{"compound": "structural model 2 of SiO₂ on (001)-oriented Si", "system": "Si atom (bonded to 1 H at 1.63 Å, 1 O at 1.64 Å and 2 Si at 2.35 Å; bonded to the added H; 2.8 Å into the Si from the interface) at a regular Si-Si bond with added H (charge +1; 1.9 Å into the Si from the interface) in a stack", "method": "HSE", "remark": "one small model of the interface", "ground-state IAO charge of Si [e]": 0.78}